mBEEF run on Ba2HfS4 in Pbam finished: direction-averaged hole mass mh (harmonic mean) = 0.700 m_0